Formula, System, Method, Remark, E_vf of Si [eV], E_f(Si_i) [eV]
Si self-diffusion along the Σ3 (111)[1-10] symmetric tilt grain boundary in diamond-cubic Si, charge 0, r2SCAN, not checked against measurements, 3.90, 3.77